Simulation summary

Within r²SCAN, cesium telluride in P-62m is found to have a ΔE_f of -1.24 eV/atom. In the lab, Cs2Te (Pnma) shows a formation enthalpy of -361.42 kJ/mol (solution calorimetry).
Within r2SCAN+rVV10, TlBr in R-3 is found to have a ΔE_f of -0.90 eV/atom. In the lab, TlBr (Pm-3m) shows a formation enthalpy of -41.4 kcal/mol (single crystal, 298 K).
KB3F9(BF4) in R3 was studied in r²SCAN, where its ΔE_f equals -3.06 eV/atom.
Within r²SCAN, CaCu3O4 in Pm-3n is found to have a ΔE_f of -1.40 eV/atom.
Within r2SCAN+U+rVV10, Rb2MgCrCl6 in I4/mmm is found to have a ΔE_f of -1.98 eV/atom.
Within r2SCAN+U, Ni3FeO4 in Cmmm is found to have a ΔE_f of -1.26 eV/atom.
Within r²SCAN, LaPtGe2 in Cmcm is found to have a ΔE_f of -1.01 eV/atom.
Within r²SCAN, LiZn2GaO4 in Cmcm is found to have a ΔE_f of -1.90 eV/atom.